First-principles data

1. B$_{2}$LaNi$_{2}$ in I4/mmm, spin-orbit: if heavy: DFT (r2SCAN) ρ(300 K) for 8 nm × 8 nm wire (r2SCAN, SOC-corrected where applicable) 31.0 uOhm cm
2. As$_{4}$BaCu$_{6}$ in I4/mmm: DFT (r2SCAN) ρ(300 K) for 8 nm × 8 nm wire (r2SCAN, SOC-corrected where applicable) 34.6 uOhm cm, Drude relaxation time at 300 K (r2SCAN, with any spin-orbit correction) 7.7 fs, phonon contribution to the resistivity at 77 K from Ziman's formula with the r2SCAN functional and any spin-orbit coupling (SOC) correction 6.62 uOhm cm, r²SCAN intraband plasma frequency with spin-orbit coupling correction, if any 4.37 eV, temperature coefficient of the phonon-limited resistivity at 300 K (r2SCAN, with any spin-orbit correction) 0.348 % per K, ratio of the resistivity along the least conductive direction to that along the most conductive 3.48
3. Zr3GeO in Cmcm: DFT (r2SCAN) ρ(300 K) for 8 nm × 8 nm wire (r2SCAN, SOC-corrected where applicable) 47.8 uOhm cm, Drude relaxation time at 300 K (r2SCAN, with any spin-orbit correction) 13.0 fs, phonon contribution to the resistivity at 77 K from Ziman's formula with the r2SCAN functional and any spin-orbit coupling (SOC) correction 4.98 uOhm cm, r²SCAN intraband plasma frequency with spin-orbit coupling correction, if any 3.01 eV, phonon-limited temperature coefficient of resistivity α (300 K) 0.388 % per K, resistivity anisotropy ρ$_{max}$/ρ$_{min}$ (r2SCAN, with any spin-orbit correction) 3.14
4. N$_{4}$YZr$_{3}$ in Pm$\bar{3}$m: DFT (r2SCAN) ρ(300 K) for 8 nm × 8 nm wire (r2SCAN, SOC-corrected where applicable) 24.9 uOhm cm, Drude relaxation time at 300 K (r2SCAN, with any spin-orbit correction) 5.3 fs, phonon contribution to the resistivity at 77 K from Ziman's formula with the r2SCAN functional and any spin-orbit coupling (SOC) correction 1.59 uOhm cm, r²SCAN intraband plasma frequency with spin-orbit coupling correction, if any 7.42 eV, temperature coefficient of the phonon-limited resistivity at 300 K (r2SCAN, with any spin-orbit correction) 0.423 % per K, ratio of the resistivity along the least conductive direction to that along the most conductive 1.00
5. B$_{3}$V in C2/m: DFT (r2SCAN) ρ(300 K) for 8 nm × 8 nm wire (r2SCAN, SOC-corrected where applicable) 32.0 uOhm cm, Drude relaxation time at 300 K (r2SCAN, with any spin-orbit correction) 35.8 fs, phonon contribution to the resistivity at 77 K from Ziman's formula with the r2SCAN functional and any spin-orbit coupling (SOC) correction 0.36 uOhm cm, r²SCAN intraband plasma frequency with spin-orbit coupling correction, if any 3.09 eV, temperature coefficient of the phonon-limited resistivity at 300 K (r2SCAN, with any spin-orbit correction) 0.574 % per K, resistivity anisotropy ρ$_{max}$/ρ$_{min}$ (r2SCAN, with any spin-orbit correction) 2.95
6. OZr$_{3}$ in R$\bar{3}$c, spin-orbit: if heavy: DFT (r2SCAN) ρ(300 K) for 8 nm × 8 nm wire (r2SCAN, SOC-corrected where applicable) 54.9 uOhm cm
7. N$_{3}$Sc$_{2}$Ti in P$\bar{3}$m1: DFT (r2SCAN) ρ(300 K) for 8 nm × 8 nm wire (r2SCAN, SOC-corrected where applicable) 33.3 uOhm cm, Drude relaxation time at 300 K (r2SCAN, with any spin-orbit correction) 11.2 fs, resistivity due to phonon scattering at 77 K, calculated with Ziman's formula 1.25 uOhm cm, r²SCAN intraband plasma frequency with spin-orbit coupling correction, if any 4.39 eV, temperature coefficient of the phonon-limited resistivity at 300 K (r2SCAN, with any spin-orbit correction) 0.478 % per K, resistivity anisotropy ρ$_{max}$/ρ$_{min}$ (r2SCAN, with any spin-orbit correction) 2.15
8. In$_{2}$Sr$_{3}$Zn$_{3}$ in Cmcm: DFT (r2SCAN) ρ(300 K) for 8 nm × 8 nm wire (r2SCAN, SOC-corrected where applicable) 54.1 uOhm cm, Drude relaxation time at 300 K (r2SCAN, with any spin-orbit correction) 9.2 fs, phonon contribution to the resistivity at 77 K from Ziman's formula with the r2SCAN functional and any spin-orbit coupling (SOC) correction 12.71 uOhm cm, r²SCAN intraband plasma frequency with spin-orbit coupling correction, if any 2.99 eV, temperature coefficient of the phonon-limited resistivity at 300 K (r2SCAN, with any spin-orbit correction) 0.343 % per K, resistivity anisotropy ρ$_{max}$/ρ$_{min}$ (r2SCAN, with any spin-orbit correction) 3.07
9. Ti3N2 in R-3c: DFT (r2SCAN) ρ(300 K) for 8 nm × 8 nm wire (r2SCAN, SOC-corrected where applicable) 50.1 uOhm cm, Drude relaxation time at 300 K (r2SCAN, with any spin-orbit correction) 12.6 fs, resistivity due to phonon scattering at 77 K, calculated with Ziman's formula 2.95 uOhm cm, r²SCAN intraband plasma frequency with spin-orbit coupling correction, if any 2.93 eV, temperature coefficient of the phonon-limited resistivity at 300 K (r2SCAN, with any spin-orbit correction) 0.443 % per K, resistivity anisotropy ρ$_{max}$/ρ$_{min}$ (r2SCAN, with any spin-orbit correction) 1.47
10. NiSi in Pmmn: DFT (r2SCAN) ρ(300 K) for 8 nm × 8 nm wire (r2SCAN, SOC-corrected where applicable) 15.6 uOhm cm, Drude relaxation time at 300 K (r2SCAN, with any spin-orbit correction) 19.6 fs, phonon contribution to the resistivity at 77 K from Ziman's formula with the r2SCAN functional and any spin-orbit coupling (SOC) correction 1.24 uOhm cm, r²SCAN intraband plasma frequency with spin-orbit coupling correction, if any 5.10 eV, temperature coefficient of the phonon-limited resistivity at 300 K (r2SCAN, with any spin-orbit correction) 0.385 % per K, ratio of the resistivity along the least conductive direction to that along the most conductive 1.65
11. perovskite LaO$_{3}$Pd: DFT (r2SCAN) ρ(300 K) for 8 nm × 8 nm wire (r2SCAN, SOC-corrected where applicable) 122.1 uOhm cm, Drude relaxation time at 300 K (r2SCAN, with any spin-orbit correction) 3.0 fs, phonon contribution to the resistivity at 77 K from Ziman's formula with the r2SCAN functional and any spin-orbit coupling (SOC) correction 22.40 uOhm cm, r²SCAN intraband plasma frequency with spin-orbit coupling correction, if any 3.37 eV, temperature coefficient of the phonon-limited resistivity at 300 K (r2SCAN, with any spin-orbit correction) 0.383 % per K, resistivity anisotropy ρ$_{max}$/ρ$_{min}$ (r2SCAN, with any spin-orbit correction) 2.77
12. C$_{3}$MgZr$_{4}$ in R$\bar{3}$m: DFT (r2SCAN) ρ(300 K) for 8 nm × 8 nm wire (r2SCAN, SOC-corrected where applicable) 52.7 uOhm cm, Drude relaxation time at 300 K (r2SCAN, with any spin-orbit correction) 23.5 fs, phonon contribution to the resistivity at 77 K from Ziman's formula with the r2SCAN functional and any spin-orbit coupling (SOC) correction 2.38 uOhm cm, r²SCAN intraband plasma frequency with spin-orbit coupling correction, if any 2.66 eV, temperature coefficient of the phonon-limited resistivity at 300 K (r2SCAN, with any spin-orbit correction) 0.446 % per K, resistivity anisotropy ρ$_{max}$/ρ$_{min}$ (r2SCAN, with any spin-orbit correction) 1.74
13. Rh7Pd in Fm-3m: DFT (r2SCAN) ρ(300 K) for 8 nm × 8 nm wire (r2SCAN, SOC-corrected where applicable) 13.9 uOhm cm, electron mean free time in the Drude model at 300 K 8.4 fs, phonon contribution to the resistivity at 77 K from Ziman's formula with the r2SCAN functional and any spin-orbit coupling (SOC) correction 1.17 uOhm cm, ħω_p (r²SCAN) 8.18 eV, temperature coefficient of the phonon-limited resistivity at 300 K (r2SCAN, with any spin-orbit correction) 0.368 % per K, resistivity anisotropy ρ$_{max}$/ρ$_{min}$ (r2SCAN, with any spin-orbit correction) 1.00
14. C$_{3}$Ga$_{2}$V$_{5}$ in R$\bar{3}$m: DFT (r2SCAN) ρ(300 K) for 8 nm × 8 nm wire (r2SCAN, SOC-corrected where applicable) 25.5 uOhm cm, Drude relaxation time at 300 K (r2SCAN, with any spin-orbit correction) 17.2 fs, phonon contribution to the resistivity at 77 K from Ziman's formula with the r2SCAN functional and any spin-orbit coupling (SOC) correction 1.48 uOhm cm, r²SCAN intraband plasma frequency with spin-orbit coupling correction, if any 3.53 eV, temperature coefficient of the phonon-limited resistivity at 300 K (r2SCAN, with any spin-orbit correction) 0.480 % per K, resistivity anisotropy ρ$_{max}$/ρ$_{min}$ (r2SCAN, with any spin-orbit correction) 6.34
15. ZrSi2 in Cmcm: DFT (r2SCAN) ρ(300 K) for 8 nm × 8 nm wire (r2SCAN, SOC-corrected where applicable) 32.0 uOhm cm, Drude relaxation time at 300 K (r2SCAN, with any spin-orbit correction) 20.5 fs, phonon contribution to the resistivity at 77 K from Ziman's formula with the r2SCAN functional and any spin-orbit coupling (SOC) correction 1.39 uOhm cm, r²SCAN intraband plasma frequency with spin-orbit coupling correction, if any 3.74 eV, phonon-limited temperature coefficient of resistivity α (300 K) 0.411 % per K, resistivity anisotropy ρ$_{max}$/ρ$_{min}$ (r2SCAN, with any spin-orbit correction) 2.79
16. Ge$_{4}$ScZr in Amm2: DFT (r2SCAN) ρ(300 K) for 8 nm × 8 nm wire (r2SCAN, SOC-corrected where applicable) 32.1 uOhm cm, Drude relaxation time at 300 K (r2SCAN, with any spin-orbit correction) 13.0 fs, phonon contribution to the resistivity at 77 K from Ziman's formula with the r2SCAN functional and any spin-orbit coupling (SOC) correction 2.78 uOhm cm, r²SCAN intraband plasma frequency with spin-orbit coupling correction, if any 4.28 eV, temperature coefficient of the phonon-limited resistivity at 300 K (r2SCAN, with any spin-orbit correction) 0.370 % per K, ratio of the resistivity along the least conductive direction to that along the most conductive 3.14
17. AlZr$_{3}$ in I4/mmm: DFT (r2SCAN) ρ(300 K) for 8 nm × 8 nm wire (r2SCAN, SOC-corrected where applicable) 52.9 uOhm cm, electron mean free time in the Drude model at 300 K 6.14 fs, phonon contribution to the resistivity at 77 K from Ziman's formula with the r2SCAN functional and any spin-orbit coupling (SOC) correction 8.56 uOhm cm, ħω_p (r²SCAN) 3.90 eV, temperature coefficient of the phonon-limited resistivity at 300 K (r2SCAN, with any spin-orbit correction) 0.359 % per K, resistivity anisotropy ρ$_{max}$/ρ$_{min}$ (r2SCAN, with any spin-orbit correction) 2.58
18. BCaNNi in P4/nmm: DFT (r2SCAN) ρ(300 K) for 8 nm × 8 nm wire (r2SCAN, SOC-corrected where applicable) 53.2 uOhm cm, Drude relaxation time at 300 K (r2SCAN, with any spin-orbit correction) 17.8 fs, phonon contribution to the resistivity at 77 K from Ziman's formula with the r2SCAN functional and any spin-orbit coupling (SOC) correction 3.36 uOhm cm, r²SCAN intraband plasma frequency with spin-orbit coupling correction, if any 2.41 eV, temperature coefficient of the phonon-limited resistivity at 300 K (r2SCAN, with any spin-orbit correction) 0.467 % per K, resistivity anisotropy ρ$_{max}$/ρ$_{min}$ (r2SCAN, with any spin-orbit correction) 13.95
19. CNTi$_{4}$ in P2$_{1}$/c: DFT (r2SCAN) ρ(300 K) for 8 nm × 8 nm wire (r2SCAN, SOC-corrected where applicable) 44.9 uOhm cm, Drude relaxation time at 300 K (r2SCAN, with any spin-orbit correction) 13.4 fs, phonon contribution to the resistivity at 77 K from Ziman's formula with the r2SCAN functional and any spin-orbit coupling (SOC) correction 2.10 uOhm cm, r²SCAN intraband plasma frequency with spin-orbit coupling correction, if any 3.50 eV, temperature coefficient of the phonon-limited resistivity at 300 K (r2SCAN, with any spin-orbit correction) 0.439 % per K, resistivity anisotropy ρ$_{max}$/ρ$_{min}$ (r2SCAN, with any spin-orbit correction) 1.35
20. B$_{6}$NbV$_{2}$ in P6/mmm, spin-orbit: if heavy: DFT (r2SCAN) ρ(300 K) for 8 nm × 8 nm wire (r2SCAN, SOC-corrected where applicable) 18.6 uOhm cm
21. InMg$_{2}$N in P6$_{3}$/mmc: DFT (r2SCAN) ρ(300 K) for 8 nm × 8 nm wire (r2SCAN, SOC-corrected where applicable) 42.2 uOhm cm, Drude relaxation time at 300 K (r2SCAN, with any spin-orbit correction) 4.9 fs, phonon contribution to the resistivity at 77 K from Ziman's formula with the r2SCAN functional and any spin-orbit coupling (SOC) correction 9.11 uOhm cm, r²SCAN intraband plasma frequency with spin-orbit coupling correction, if any 4.88 eV, temperature coefficient of the phonon-limited resistivity at 300 K (r2SCAN, with any spin-orbit correction) 0.348 % per K, ratio of the resistivity along the least conductive direction to that along the most conductive 7.17
22. CdNTi$_{2}$ in P6$_{3}$/mmc, spin-orbit: if heavy: DFT (r2SCAN) ρ(300 K) for 8 nm × 8 nm wire (r2SCAN, SOC-corrected where applicable) 33.2 uOhm cm
23. hcp Zr: DFT (r2SCAN) ρ(300 K) for 8 nm × 8 nm wire (r2SCAN, SOC-corrected where applicable) 53.7 uOhm cm, electron mean free time in the Drude model at 300 K 7.0 fs, phonon contribution to the resistivity at 77 K from Ziman's formula with the r2SCAN functional and any spin-orbit coupling (SOC) correction 7.96 uOhm cm, ħω_p (r²SCAN) 4.06 eV, temperature coefficient of the phonon-limited resistivity at 300 K (r2SCAN, with any spin-orbit correction) 0.350 % per K, resistivity anisotropy ρ$_{max}$/ρ$_{min}$ (r2SCAN, with any spin-orbit correction) 1.17
24. In$_{3}$O$_{2}$Y$_{6}$ in I4/mmm: DFT (r2SCAN) ρ(300 K) for 8 nm × 8 nm wire (r2SCAN, SOC-corrected where applicable) 73.8 uOhm cm, Drude relaxation time at 300 K (r2SCAN, with any spin-orbit correction) 17.7 fs, phonon contribution to the resistivity at 77 K from Ziman's formula with the r2SCAN functional and any spin-orbit coupling (SOC) correction 13.29 uOhm cm, r²SCAN intraband plasma frequency with spin-orbit coupling correction, if any 1.92 eV, temperature coefficient of the phonon-limited resistivity at 300 K (r2SCAN, with any spin-orbit correction) 0.361 % per K, resistivity anisotropy ρ$_{max}$/ρ$_{min}$ (r2SCAN, with any spin-orbit correction) 10.65
25. LiS$_{4}$Sc$_{3}$ in Cmmm: DFT (r2SCAN) ρ(300 K) for 8 nm × 8 nm wire (r2SCAN, SOC-corrected where applicable) 41.1 uOhm cm, Drude relaxation time at 300 K (r2SCAN, with any spin-orbit correction) 8.4 fs, phonon contribution to the resistivity at 77 K from Ziman's formula with the r2SCAN functional and any spin-orbit coupling (SOC) correction 3.83 uOhm cm, r²SCAN intraband plasma frequency with spin-orbit coupling correction, if any 4.36 eV, temperature coefficient of the phonon-limited resistivity at 300 K (r2SCAN, with any spin-orbit correction) 0.377 % per K, ratio of the resistivity along the least conductive direction to that along the most conductive 1.25
26. InNTi$_{2}$ in P6$_{3}$/mmc: DFT (r2SCAN) ρ(300 K) for 8 nm × 8 nm wire (r2SCAN, SOC-corrected where applicable) 54.5 uOhm cm, Drude relaxation time at 300 K (r2SCAN, with any spin-orbit correction) 12.6 fs, phonon contribution to the resistivity at 77 K from Ziman's formula with the r2SCAN functional and any spin-orbit coupling (SOC) correction 2.89 uOhm cm, r²SCAN intraband plasma frequency with spin-orbit coupling correction, if any 3.40 eV, temperature coefficient of the phonon-limited resistivity at 300 K (r2SCAN, with any spin-orbit correction) 0.424 % per K, ratio of the resistivity along the least conductive direction to that along the most conductive 1.09
27. AuI$_{2}$ in C2/m: the Boltzmann equation for a metal (on r2SCAN's electron-phonon coupling, with PBEsol's spin-orbit correction) ρ(300 K) for 8 nm × 8 nm wire (r2SCAN, SOC-corrected where applicable) 89.7 uOhm cm, electron mean free time in the Drude model at 300 K 4.69 fs, resistivity anisotropy ρ$_{max}$/ρ$_{min}$ (r2SCAN, with any spin-orbit correction) 140.74, phonon-limited resistivity at 300 K along the most conductive direction (r2SCAN, with any spin-orbit correction) 64.51 uOhm cm
28. LaCu2Al4Si in Pmm2: DFT (r2SCAN) ρ(300 K) for 8 nm × 8 nm wire (r2SCAN, SOC-corrected where applicable) 28.4 uOhm cm, Drude relaxation time at 300 K (r2SCAN, with any spin-orbit correction) 18.8 fs, phonon contribution to the resistivity at 77 K from Ziman's formula with the r2SCAN functional and any spin-orbit coupling (SOC) correction 2.08 uOhm cm, r²SCAN intraband plasma frequency with spin-orbit coupling correction, if any 4.16 eV, phonon-limited temperature coefficient of resistivity α (300 K) 0.378 % per K, resistivity anisotropy ρ$_{max}$/ρ$_{min}$ (r2SCAN, with any spin-orbit correction) 6.40
29. ScO in Pmmn: DFT (r2SCAN) ρ(300 K) for 8 nm × 8 nm wire (r2SCAN, SOC-corrected where applicable) 48.7 uOhm cm, Drude relaxation time at 300 K (r2SCAN, with any spin-orbit correction) 22.5 fs, phonon contribution to the resistivity at 77 K from Ziman's formula with the r2SCAN functional and any spin-orbit coupling (SOC) correction 2.90 uOhm cm, r²SCAN intraband plasma frequency with spin-orbit coupling correction, if any 2.30 eV, temperature coefficient of the phonon-limited resistivity at 300 K (r2SCAN, with any spin-orbit correction) 0.442 % per K, ratio of the resistivity along the least conductive direction to that along the most conductive 3.83
30. AgPd$_{4}$Pr in F$\bar{4}$3m: DFT (r2SCAN) ρ(300 K) for 8 nm × 8 nm wire (r2SCAN, SOC-corrected where applicable) 44.5 uOhm cm, Drude relaxation time at 300 K (r2SCAN, with any spin-orbit correction) 10.4 fs, phonon contribution to the resistivity at 77 K from Ziman's formula with the r2SCAN functional and any spin-orbit coupling (SOC) correction 5.46 uOhm cm, r²SCAN intraband plasma frequency with spin-orbit coupling correction, if any 4.25 eV, phonon-limited temperature coefficient of resistivity α (300 K) 0.345 % per K, resistivity anisotropy ρ$_{max}$/ρ$_{min}$ (r2SCAN, with any spin-orbit correction) 1.00
31. Pd$_{2}$Si$_{2}$Sr in I4/mmm: DFT (r2SCAN) ρ(300 K) for 8 nm × 8 nm wire (r2SCAN, SOC-corrected where applicable) 28.6 uOhm cm, Drude relaxation time at 300 K (r2SCAN, with any spin-orbit correction) 7.3 fs, phonon contribution to the resistivity at 77 K from Ziman's formula with the r2SCAN functional and any spin-orbit coupling (SOC) correction 3.85 uOhm cm, ħω_p (r²SCAN) 5.40 eV, temperature coefficient of the phonon-limited resistivity at 300 K (r2SCAN, with any spin-orbit correction) 0.364 % per K, resistivity anisotropy ρ$_{max}$/ρ$_{min}$ (r2SCAN, with any spin-orbit correction) 1.39
32. LaNi$_{2}$Si$_{2}$ in I4/mmm: DFT (r2SCAN) ρ(300 K) for 8 nm × 8 nm wire (r2SCAN, SOC-corrected where applicable) 26.8 uOhm cm, Drude relaxation time at 300 K (r2SCAN, with any spin-orbit correction) 8.6 fs, phonon contribution to the resistivity at 77 K from Ziman's formula with the r2SCAN functional and any spin-orbit coupling (SOC) correction 4.40 uOhm cm, r²SCAN intraband plasma frequency with spin-orbit coupling correction, if any 4.64 eV, temperature coefficient of the phonon-limited resistivity at 300 K (r2SCAN, with any spin-orbit correction) 0.363 % per K, resistivity anisotropy ρ$_{max}$/ρ$_{min}$ (r2SCAN, with any spin-orbit correction) 1.72